DFT results

When RuRhCo (P3m1) is calculated with PET-OMat-S (machine-learned potential) (remark: without LO-TO splitting), the highest phonon wavenumber at q = 0 (without LO–TO splitting) is 261 cm^-1.
When Ba2AuN (Cmcm) is calculated with MACE-MPA-0 (machine-learned potential) (remark: without LO-TO splitting), the highest phonon wavenumber at q = 0 (without LO–TO splitting) is 298 cm^-1.
We ran MACE-MPA-0 (machine-learned potential) on Mn2GeAl (P4/mmm) (remark: without LO-TO splitting) and found that its highest phonon wavenumber at q = 0 (without LO–TO splitting) is 273 cm^-1.
When YSc4N5 (R-3m) is calculated with MACE-MPA-0 (machine-learned potential) (remark: without LO-TO splitting), the highest phonon wavenumber at q = 0 (without LO–TO splitting) is 628 cm^-1.
We ran EAM (force field) on Co5NiCu (I4mm) (remark: without LO-TO splitting) and found that its highest phonon wavenumber at q = 0 (without LO–TO splitting) is 308 cm^-1.
When MoCo2Ni (I4/mmm) is calculated with MACE-MPA-0 (machine-learned potential) (remark: without LO-TO splitting), the highest phonon wavenumber at q = 0 (without LO–TO splitting) is 211 cm^-1.
When Ca2UP2O10 (C2/m) is calculated with DFT (PBEsol) (remark: without LO-TO splitting), the highest phonon wavenumber at q = 0 (without LO–TO splitting) is 1147 cm^-1.
When Ag2In2Te3S (C2) is calculated with PET-OMAD-S (machine-learned potential) (remark: without LO-TO splitting), the highest phonon wavenumber at q = 0 (without LO–TO splitting) is 278 cm^-1.
When Pd2PtNi3 (R-3m) is calculated with EAM (force field) (remark: without LO-TO splitting), the highest phonon wavenumber at q = 0 (without LO–TO splitting) is 269 cm^-1.
When TaFeNi2 (I4/mmm) is calculated with PET-OMat-S (machine-learned potential) (remark: without LO-TO splitting), the highest phonon wavenumber at q = 0 (without LO–TO splitting) is 244 cm^-1.
When BaSrSn2H12 (R-3m) is calculated with SevenNet-0 (machine-learned potential) (remark: without LO-TO splitting), the highest phonon wavenumber at q = 0 (without LO–TO splitting) is 1675 cm^-1.
We ran PET-OMat-S (machine-learned potential) on Zr2IrRu3 (R-3m) (remark: without LO-TO splitting) and found that its highest phonon wavenumber at q = 0 (without LO–TO splitting) is 269 cm^-1.
When WCu7 (Fm-3m) is calculated with MACE-MPA-0 (machine-learned potential) (remark: without LO-TO splitting), the highest phonon wavenumber at q = 0 (without LO–TO splitting) is 222 cm^-1.
We ran MACE-MPA-0 (machine-learned potential) on Ga6N3P2As (Pmm2) (remark: without LO-TO splitting) and found that its highest phonon wavenumber at q = 0 (without LO–TO splitting) is 416 cm^-1.
When B5PAs4 (R3m) is calculated with SevenNet-l3i5 (machine-learned potential) (remark: without LO-TO splitting), the highest phonon wavenumber at q = 0 (without LO–TO splitting) is 624 cm^-1.
We ran DFT (PBEsol) on NbVB6 (Cm) (remark: without LO-TO splitting) and found that its highest phonon wavenumber at q = 0 (without LO–TO splitting) is 851 cm^-1.
We ran SevenNet-l3i5 (machine-learned potential) on FePd4In5 (P4/mmm) (remark: without LO-TO splitting) and found that its highest phonon wavenumber at q = 0 (without LO–TO splitting) is 154 cm^-1.
When Ba3Al2In4 (C2/m) is calculated with DFT (PBEsol) (remark: without LO-TO splitting), the highest phonon wavenumber at q = 0 (without LO–TO splitting) is 244 cm^-1.
We ran MACE-MPA-0 (machine-learned potential) on Nb5W (P4/mmm) (remark: without LO-TO splitting) and found that its highest phonon wavenumber at q = 0 (without LO–TO splitting) is 224 cm^-1.
When CH3Cl (P21/c) is calculated with rVV10 (remark: without LO-TO splitting), the highest phonon wavenumber at q = 0 (without LO–TO splitting) is 3108 cm^-1.
We ran DFT (PBEsol) on SrIn3 (Pm-3m) (remark: without LO-TO splitting) and found that its highest phonon wavenumber at q = 0 (without LO–TO splitting) is 142 cm^-1.
We ran DFT (PBEsol) on CuCNSe (P6_3mc) (remark: without LO-TO splitting) and found that its highest phonon wavenumber at q = 0 (without LO–TO splitting) is 2181 cm^-1.
We ran SevenNet-0 (machine-learned potential) on Cd2B2SiO7 (P-421m) (remark: without LO-TO splitting) and found that its highest phonon wavenumber at q = 0 (without LO–TO splitting) is 1088 cm^-1.
When Ti2RhAl3 (Cmmm) is calculated with MACE-MPA-0 (machine-learned potential) (remark: without LO-TO splitting), the highest phonon wavenumber at q = 0 (without LO–TO splitting) is 315 cm^-1.
We ran PET-OMat-S (machine-learned potential) on CoPt3 (P4/mmm) (remark: without LO-TO splitting) and found that its highest phonon wavenumber at q = 0 (without LO–TO splitting) is 232 cm^-1.
When WMn2Ge (P4/mmm) is calculated with DFT-LDA (remark: without LO-TO splitting), the highest phonon wavenumber at q = 0 (without LO–TO splitting) is 318 cm^-1.
We ran HSE06 hybrid DFT on TiCu2Al (P4/mmm) (remark: without LO-TO splitting) and found that its highest phonon wavenumber at q = 0 (without LO–TO splitting) is 275 cm^-1.
When Ba3OsSb2O6 (P-3m1) is calculated with CHGNet 0.3.0 (machine-learned potential) (remark: without LO-TO splitting), the highest phonon wavenumber at q = 0 (without LO–TO splitting) is 469 cm^-1.
When Ti4WCo (Cmmm) is calculated with MACE-MPA-0 (machine-learned potential) (remark: without LO-TO splitting), the highest phonon wavenumber at q = 0 (without LO–TO splitting) is 246 cm^-1.
When MgIn2GeN4 (Pmm2) is calculated with DFT (PBEsol) (remark: without LO-TO splitting), the highest phonon wavenumber at q = 0 (without LO–TO splitting) is 702 cm^-1.
We ran DFT (PBEsol) on Ba2TlPCl2 (P-6m2) (remark: without LO-TO splitting) and found that its highest phonon wavenumber at q = 0 (without LO–TO splitting) is 247 cm^-1.
When UBi2O6 (P-3m1) (+3% biaxial strain in the (0001) plane) is calculated with r2SCAN meta-GGA (remark: without LO-TO splitting), the highest phonon wavenumber at q = 0 (without LO–TO splitting) is 650 cm^-1.